At the r²SCAN+rVV10 level, InSe2 [C2/m] (remark: without LO-TO splitting) shows an ω_max(Γ) of 264 cm⁻¹.